Calculated properties

rev-vdW-DF2 run on lithium aluminum ditelluride (LiAlTe₂) in R3m (remark: without LO-TO splitting) finished: maximum zone-center phonon frequency (no LO-TO splitting) = 404 1/cm
SevenNet-0 (machine-learned potential) run on fluorite-type CoSi2 in Fm-3m, -1% biaxial strain in the (001) plane (remark: without LO-TO splitting) finished: maximum zone-center phonon frequency (no LO-TO splitting) = 326 1/cm
PET-OMat-S+D3(BJ) (machine-learned potential) run on lutetium orthotantalate (LuTaO₄) in R3̄m (remark: without LO-TO splitting) finished: maximum zone-center phonon frequency (no LO-TO splitting) = 711 1/cm
MACE-MPA-0 (machine-learned potential) run on Ba2TaOsO6 in P4/mmm (remark: without LO-TO splitting) finished: maximum zone-center phonon frequency (no LO-TO splitting) = 587 1/cm